α-cristobalite SiO2(101) with 4.9 Si-H per nm², surface Si atom (bonded to H and 3 O; level with the surface's top heavy atom; one of 4 alike); r2SCAN on r2SCAN+rVV10 geometries; Bader charge of Si (ground state) 3.10 e; Bader charge of Si (with the core hole, counting its charge) 3.06 e
H-terminated Si(100)-(2×1) (one H per dimer atom), surface Si atom (bonded to 3 Si, and to Si of the adsorbate; level with the adsorbate-free surface's top heavy atom) beside the adsorbed product of the step Si-H* + SiH2I2 → Si-SiH2I* + HI, θ = 0.85 nm⁻²; r2SCAN on r2SCAN+rVV10 geometries (remark: the product may have lower forms); Bader charge of Si (ground state) -0.02 e; Bader charge of Si (with the core hole, counting its charge) -1.50 e